Computed values

Compound	Space group	Theory	Heat of formation [eV/atom]
ordered BaZn2CdAl0.5Ga0.5	Amm2	r2SCAN+rVV10	-0.27